[a mean-field microkinetic model on rev-vdW-DF2 (worse than guessing on published processes)] thermal atomic layer deposition of rhodium on Rh(211) using Rh(EtCp)(cod) followed by O2 and then H2, doses: 10 Pa for 2 s then 100 Pa for 10 s then 100 Pa for 10 s, with 5 s purges, cod: 1,5-cyclooctadiene (remark: this model missed its lab check; every site acts as a step edge in the model; the precursor already loosens a ligand as it lands; the model has no sink for the precursor's carbon, so any that stays limits growth; saturation is unsure, as dense layers rebuild the surface; the precursor may go on decomposing, so the real window may end far lower; the film may be impure): ALD window lower temperature limit, 50–400 °C scan = 200 °C